Calculated properties

We ran rev-vdW-DF2 on the splitting of surface-bound H2O2 into 2 surface-bound OH fragments on the (111) face of rhodium already carrying 9.9 CO per square nanometer (1.01 nm² surface supercell) and found that its O–O distance at the transition state (breaking bond) is 1.55 angstrom, its transition-state imaginary-mode wavenumber with immobile slab atoms, sign dropped is 257 cm-1, its net Bader charge of the adsorbate at the transition state is 0.06 e and its zero-point energy correction to the forward activation energy is -0.04 eV.